Simulation summary

rev-vdW-DF2 predicts that the reaction Mo((CH3)3CN)2(N(CH3)2)2* → Mo((CH3)3CN)2(CH3NCH2)(N(CH3)2)* + H* on Mo(110) precovered with 4.6 NH per nm² (1.75 nm² surface supercell) (remark: this method missed its lab check on clean surfaces' barriers) has an activation barrier from the adsorbed reactant of 0.45 eV, an energy of the transition state relative to the gas-phase reactant of -3.06 eV and an energy of the transition state less that on the clean surface, both relative to the gas of 1.20 eV.
RPBE//rev-vdW-DF2 gives the elementary step C5H6* → C5H5* + H* on the Al/Ir-terminated (110) surface of IrAl an activation barrier from the adsorbed reactant of 1.12 eV and an energy of the transition state relative to the gas-phase reactant of 0.29 eV.
r²SCAN+rVV10//rev-vdW-DF2 gives the decomposition of the OH adsorbate to H and O adatoms on aluminum-terminated RuAl(100) (remark: the same calculation in rev-vdW-DF2 missed its lab check) an activation barrier from the adsorbed reactant of 1.02 eV.
rev-vdW-DF2 gives loss of one H atom from adsorbed SiHCH3 to the surface, forming SiCH3* and H*, on Si-terminated MoSi2(112) in the tetragonal phase (remark: this method missed its lab check) an activation barrier from the adsorbed reactant of 0.63 eV.
RPBE//rev-vdW-DF2 gives Ru(CO)3(a) → Ru(CO)2(a) + CO(a) on the (110) face of CsCl-prototype RuSi terminated by both Ru and Si an activation barrier from the adsorbed reactant of 0.46 eV.
RPBE//rev-vdW-DF2 gives the reaction Cu(dmap)2* → Cu(CH3N(CH3)CH2CH(CH2)O)(dmap)* + H* on Al-terminated θ-CuAl2(001) precovered with 15.9 Al per nm² (1.83 nm² cell, dmap: 1-dimethylamino-2-propoxide) (remark: an adsorbed state may be short-lived; the surface itself rearranges; only an estimate, as no saddle converged) an activation barrier from the adsorbed reactant of 2.56 eV.
RPBE//rev-vdW-DF2 gives the elementary step CHNH* + * → HCN* + H* on Ru(10-11) an activation barrier from the adsorbed reactant of 1.18 eV.
RPBE//rev-vdW-DF2 gives the surface reaction Si3H8(ads) → SiH3SiHSiH3(ads) + H(ads) on C49-TiSi2(021) with Si termination (lattice parameters a < c < b) (remark: an adsorbate has partly split; further bonds break past the saddle; the reactant is unbound in this method, so this means little) an activation barrier from the adsorbed reactant of 0.02 eV.
r²SCAN+rVV10//rev-vdW-DF2 predicts that the reaction Al(hfac)(CH3)* → Al(hfac)* + CH3* on Cu(111) (hfac: hexafluoroacetylacetonate) (remark: the same calculation in rev-vdW-DF2 missed its lab check) has an activation barrier from the adsorbed reactant of 0.94 eV.
r²SCAN+rVV10//rev-vdW-DF2 predicts that the reaction Ti(CH3CH(CH3)OH)(CH3CH(CH3)O)3(NH)* → Ti(CH3CH(CH3)O)3(NH)* + CH3CH(CH3)OH* on N/Ti-terminated TiN(100) (remark: the same calculation in rev-vdW-DF2 missed its lab check) has an activation barrier from the adsorbed reactant of 0.46 eV.
optB88-vdW//rev-vdW-DF2 gives Si2Cl6* → 2 SiCl3* on Si-terminated Mo5Si3(110) (remark: the same calculation in rev-vdW-DF2 missed its lab check; the path may rise further; a lower path, on which other bonds change too, may exist; only an estimate, as no saddle converged) an activation barrier from the adsorbed reactant of 0.70 eV and an energy of the transition state relative to the gas-phase reactant of 0.01 eV.
r²SCAN+rVV10//rev-vdW-DF2 gives Rh(CH2CHCH2)(CO)2 dissociation into Rh(CO)2 and CH2CHCH2 on the Si-terminated (011) surface of MnP-type RhSi (lattice axes b < a < c) (remark: the same calculation in rev-vdW-DF2 missed its lab check) an activation barrier from the adsorbed reactant of 0.16 eV and an energy of the transition state relative to the gas-phase reactant of -2.99 eV.
rev-vdW-DF2 predicts that breakdown of CH2C already adsorbed on nickel (111) into CH2* and adsorbed C (remark: this method missed its lab check) has an activation barrier from the adsorbed reactant of 1.60 eV.
r²SCAN+rVV10//rev-vdW-DF2 gives the reaction cyclo[C(CH2CH3)(SiI2)CHCHCHCH]* → (EtCp)* + SiI2* on Ni/Si-terminated NiSi(111) (remark: the same calculation in rev-vdW-DF2 missed its lab check) an activation barrier from the adsorbed reactant of 0.61 eV.
RPBE//rev-vdW-DF2 gives the reaction Al(C2H5)2(Cp)* → Al(C2H5)(Cp)* + C2H5* on Al-terminated Al3Ti(110) (remark: the barrier may be far too high, as the path may not begin at the reactant's lowest pose; the saddle is mainly another motion than the bond's breaking; the reactant is unbound in this method, so this means little) an activation barrier from the adsorbed reactant of 0.38 eV.
rev-vdW-DF2 gives the reaction CCCC* → 2 C2* on Si-terminated tetragonal WSi2(112) (remark: this method missed its lab check; the saddle has no imaginary mode on a rigid slab; the surface itself rearranges) an activation barrier from the adsorbed reactant of 1.86 eV.
r²SCAN+rVV10//rev-vdW-DF2 gives the reaction RhCl(CO)2* → Rh(CO)2* + Cl* on Rh(111) precovered with 4.0 NH per nm² (1.01 nm² cell) (remark: the same calculation in rev-vdW-DF2 missed its lab check on clean surfaces' barriers; the slab's lower magnetic state isn't used) an activation barrier from the adsorbed reactant of 0.63 eV, an energy of the transition state relative to the gas-phase reactant of -3.32 eV and an energy of the transition state less that on the clean surface, both relative to the gas of 0.56 eV.
r²SCAN+rVV10//rev-vdW-DF2 predicts that Al(CH3CH(CH2)CH3)(Me-amd)* → Al(Me-amd)* + CH3CH(CH2)CH3* on the Al/Co-terminated CoAl(110) surface (Me-amd: N,N'-dimethylacetamidinate) (remark: the same calculation in rev-vdW-DF2 missed its lab check; the slab's lower magnetic state isn't used) has an activation barrier from the adsorbed reactant of 0.16 eV.
optB88-vdW//rev-vdW-DF2 predicts that CHNH2* → CNH2* + H* on Si/Ti-terminated Ti5Si3(0001) (remark: the same calculation in rev-vdW-DF2 missed its lab check; the program warned about an electronic state) has an activation barrier from the adsorbed reactant of 0.78 eV.
rev-vdW-DF2 gives the reaction Ni(CH2CHCH2)(Cp)* → Ni(CH2CCH2)(Cp)* + H* on Si-terminated NiSi2(111) (remark: this method missed its lab check; only an estimate, as no saddle converged) an activation barrier from the adsorbed reactant of 1.01 eV and an energy of the transition state relative to the gas-phase reactant of -0.71 eV.
r²SCAN+rVV10//rev-vdW-DF2 gives Mo(NH)F3* → MoNF3* + H* on the Mo/N-terminated β-Mo2N(001) surface (remark: the same calculation in rev-vdW-DF2 missed its lab check) an activation barrier from the adsorbed reactant of 1.11 eV.
r²SCAN+rVV10//rev-vdW-DF2 predicts that the reaction Al(Me-amd)I* → AlI* + Me-amd* on Al/Sc-terminated Al3Sc(111) (Me-amd: N,N'-dimethylacetamidinate) (remark: the same calculation in rev-vdW-DF2 missed its lab check; DFT didn't follow the whole path) has an activation barrier from the adsorbed reactant of 0.54 eV.
r²SCAN+rVV10//rev-vdW-DF2 gives the reaction Al(C2H5)(dmap)* → Al(C2H5)* + dmap* on Al/Ni-terminated NiAl(110) (dmap: 1-dimethylamino-2-propoxide) (remark: the same calculation in rev-vdW-DF2 missed its lab check; DFT didn't follow the whole path) an activation barrier from the adsorbed reactant of 1.21 eV.
r²SCAN+rVV10//rev-vdW-DF2 gives the reaction AlH2(Cp)* → AlH2* + (Cp)* on Al-terminated Al3Ta(110) (remark: the same calculation in rev-vdW-DF2 missed its lab check) an activation barrier from the adsorbed reactant of 1.03 eV and an energy of the transition state relative to the gas-phase reactant of -1.71 eV.
optB88-vdW//rev-vdW-DF2 gives H2 dissociation (H2* → 2 H*) on Ir(111) with 1.9 preadsorbed CH2CHCH2 per nm² (1.03 nm² surface supercell) (remark: the same calculation in rev-vdW-DF2 missed its lab check on clean surfaces' barriers; the saddle is mainly another motion than the bond's breaking) an activation barrier from the adsorbed reactant of 0.17 eV, a reverse activation barrier from the separately adsorbed products of 0.90 eV and an energy of the transition state relative to the gas-phase reactant of 0.07 eV.
RPBE//rev-vdW-DF2 predicts that the surface reaction CH3C(CH2)NCHCNC(a) → CH3C(CH2)NCHC(a) + CN(a) over Ni-terminated Ni2Si(100) (δ phase, axes b < a < c) has an activation barrier from the adsorbed reactant of 0.72 eV.
RPBE//rev-vdW-DF2 gives dissociation of adsorbed AlH3Br into adsorbed AlH2Br and an adsorbed H atom on Al-terminated γ-TiAl(110) (remark: a bond is so stretched that an adsorbate may be little more than its pieces) an activation barrier from the adsorbed reactant of 0.20 eV.
optB88-vdW//rev-vdW-DF2 predicts that the reaction ZrCp2* → Zr(cyclo[CCHCHCHCH])(Cp)* + H* on Si-terminated ZrSi2(021) (axes c < a < b) (remark: the same calculation in rev-vdW-DF2 missed its lab check) has an activation barrier from the adsorbed reactant of 0.48 eV.
optB88-vdW//rev-vdW-DF2 gives the elementary step Si2H6* + * → SiH3SiH2* + H* on W(110) (remark: the same calculation in rev-vdW-DF2 missed its lab check; an adsorbate has partly split; it probably has a faster way to split; further bonds break past the saddle) an activation barrier from the adsorbed reactant of 0.03 eV.
RPBE//rev-vdW-DF2 gives the elementary step Si2H6* → 2SiH3* on silicon-terminated IrSi(011) (indexed with b < a < c) (remark: it probably has a faster way to split; only an estimate, as no saddle converged; further bonds break past the saddle; the reactant is unbound in this method, so this means little) an activation barrier from the adsorbed reactant of 0.74 eV.
optB88-vdW//rev-vdW-DF2 predicts that SiH2N(CH3)2* → N(CH3)2* + SiH2* on TiSi(210) (Si-term., b < c < a) (remark: the same calculation in rev-vdW-DF2 missed its lab check) has an activation barrier from the adsorbed reactant of 0.81 eV.
rev-vdW-DF2 gives the reaction CHCHCC* → CCHCC* + H* on Si-terminated PtSi(011) (axes b < a < c) (remark: this method missed its lab check) an activation barrier from the adsorbed reactant of 1.80 eV.